Computed values

compound & space group & theory & Yb 5d partial density of states at the Fermi level per eV per Yb atom & Yb 4f partial density of states at the Fermi level per eV per Yb atom & Ta 5d partial density of states at the Fermi level per eV per Ta atom & H 1s partial density of states at the Fermi level per eV per H atom \\
\hline
YbTaH$_7$ & #11 & DFT-r2SCAN & 0.008 & 1.54 & 0.029 & 0.001 \\